DFT results

Compound & Symmetry & Functional & Result \\
\hline
tetragonal Cu$_{2}$AsF & P$\bar{4}$m2 & PBE & electronic DOS in a window of about ±0.2 eV centered on the Fermi energy 0.282 states/eV per atom; mean Fermi velocity ⟨v$_{F}$⟩ 5.924 10⁵ m/s \\
ScAlN2 & R-3m & PBE & formation energy per atom -1.52 eV/atom \\